According to PET-OMat-S (machine-learned potential), Fe2Ni7 [P-62m] ((10-10)-plane biaxial strain: -1.2%) has a volume of 10.9 A^3/atom.

According to PBEsol, AlSe2 [P1] (remark: doubtful: this method may have relaxed the cell to another structure than the given one) has a bulk modulus B0 of 28 GPa.

At the r2SCAN level, BiSc4Se3 [P2/c] shows a mean density of states in a window of roughly ±0.4 eV centred on EF of 0.553 states/eV per atom and a ΔE vs. I4/mmm order of -23.06 meV atom⁻¹.

At the MACE-MPA-0 (machine-learned potential) level, FeInRuTa [F-43m] shows a min. optical phonon freq. at Γ (imag. as negative) of 153.2 cm-1.

At the rMS-RPBEl level, BFeY [P4/nmm] (at 8 gigapascals) (remark: doubtful: it relaxed to a cell whose proportions differ from the given one's by over 8%) shows a volume of 14.7 A^3/atom.

At the r2SCAN level, Mo3GeSi5 [I4mm] (-1% biaxial strain in the (110) plane) shows an out-of-plane strain ε⊥ for the (110) orientation of 0.337 %.

According to r2SCAN, Fe5Si [C2/m] (spin polarisation off) has a volume of 10.2 A^3/atom.

According to optPBE-vdW, Ge2Si3C7 [Amm2] (at 2 GPa) has a volume of 13.4 A^3/atom.

According to PBEsol, AlBaF6In [P312] has a formation enthalpy of -3.12 eV atom⁻¹.

According to r2SCAN, CoPt7 [I4/mmm] ((001) plane strained biaxially by +1.6%, remaining dimensions unchanged) has a mean density of states in a window of roughly ±0.2 eV centred on EF of 1.033 states/eV per atom, a degree of spin polarisation around EF of -7.66 % and a maximum local spin moment of 2.284 μ_B.

According to vdW-DF3-opt1, Al2Rh2Sn [P-3m1] has a formation enthalpy of -0.64 eV atom⁻¹.

According to CHGNet 0.3.0 (machine-learned potential), Mg2Ni10As3P [C2] (+3% biaxial strain in the (010) plane) has a volume of 13.3 A^3/atom.

According to EAM (force field), Au4Ni3 [I4/mmm] has a min. optical phonon freq. at Γ (imag. as negative) of 49.60 cm-1.

At the TM level, FeIrNiGa [F-43m] shows a formation enthalpy of -0.26 eV atom⁻¹.

According to rev-vdW-DF2, BeS [P-3m1] has a calculated bandgap of 3.51 eV. As measured, BeS (F-43m) has a band gap of 5.5 eV.

According to HSE06, AgCu3 [Pm-3m] (with the lattice vectors of Pt3Ag) has a calculated bandgap of 0.00 eV.

At the AK13 level, Bi2O6W [C2/m] shows a calculated bandgap of 2.40 eV.

According to PBEsol, CuMnSi [Cm] (remark: doubtful) has a theoretical density of 7.105 g cm⁻³, a mean NN distance of 2.383 Å, a lattice parameter a of 11.21 Å, a lattice parameter b of 3.547 Å, a lattice constant c of 7.908 Å and a cell angle beta (conventional cell) of 119.4 °.

At the LAK level, B20 CrSi (-4.5% [110] uniaxial strain) shows a calculated bandgap of 0.00 eV. In experiments on unstrained CrSi (P213), the band gap is 0 eV (metallic, no gap).

According to PET-OMat-S (machine-learned potential), Ge4HfPt4Zr2 [Immm] (with the lattice vectors of HfZr2Ni4Ge4) has an arithmetic mean of the Voigt and Reuss shear moduli of 92.20 GPa, a Hill Young's modulus EH of 252.2 GPa, a Poisson's ratio (Voigt–Reuss–Hill average) of 0.367, a longitudinal acoustic velocity (polycrystalline average) of 5.557 km/s, a transverse acoustic velocity vT in polycrystalline form of 2.543 km/s and a Debye temperature ΘD from the average sound velocity of 344.8 K.

At the PBEsol+SOC level, FeNa3O4 [I4/mmm] (remark: not the ground state) shows a net magnetic moment μ of 0.62 μB per atom.

According to PBEsol, AlCaGe [P-6m2] has a mean density of states in a window of roughly ±0.2 eV centred on EF of 0.346 states/eV per atom and a mean carrier speed at the Fermi energy of 6.796 10⁵ m/s.

At the HSEsol level, CaMg5As4 [P-3m1] (+2% biaxial strain in the (0001) plane, other dimensions held) shows a calculated bandgap of 1.46 eV.

At the PBEsol+DMFT level, Al2CV6 [Immm] shows a calculated bandgap of 0.00 eV.